DFT results

tetragonal Ti4PdCu (space group P4/mmm, no. 123), constrained to the Zr4PdCu lattice by r2SCAN => bulk modulus K 40 GPa
trigonal RbKHgSb (space group P-3m1, no. 164) by PET-OMAD-S (machine-learned potential) => bulk modulus K 15 GPa
cubic ZrTl6 (space group Fm-3m, no. 225) by LDA => bulk modulus K 59 GPa
tetragonal Mn3FePd4 (space group P4/mmm, no. 123) by rVV10 (remark: not the ground state) => bulk modulus K 139 GPa
orthorhombic Mg5Ag6Ga (space group Immm, no. 71) by PBEsol => bulk modulus K 76 GPa
C15 HfNi2 (space group Fd-3m, no. 227) by r2SCAN => bulk modulus K 194 GPa
SnGe5N8 (space group F-43m), on the lattice of SnSi5N8 by HSE06 => bulk modulus K 444 GPa
monoclinic TaCo5 (space group C2/m, no. 12) by PET-OMat-S (machine-learned potential) => bulk modulus K 188 GPa
Ba2UAu2S5 (space group C2/m) by PBEsol => bulk modulus K 56 GPa
orthorhombic ordered Ta0.5Nb0.5 (space group Pmm2, no. 25) by PET-OMat-S (machine-learned potential) => bulk modulus K 176 GPa
Nb6WFe (space group Amm2) by PET-OMat-S (machine-learned potential) => bulk modulus K 184 GPa
rhombohedral GeZrO3 (space group R3m, no. 160) by r2SCAN => bulk modulus K 118 GPa
orthorhombic LaPd4Zn (space group Cmmm, no. 65) by SevenNet-0 (machine-learned potential) => bulk modulus K 116 GPa
cubic VRe2 (space group Fd-3m, no. 227) by PBEsol => bulk modulus K 278 GPa
hexagonal ZrPdSi (space group P63mc, no. 186) by PBEsol => bulk modulus K 161 GPa
tetragonal Mn4Fe2PbSi (space group P-4m2, no. 115) by SevenNet-l3i5 (machine-learned potential) (remark: doubtful: it relaxed to a cell whose proportions differ from the given one's by over 8%) => bulk modulus K 152 GPa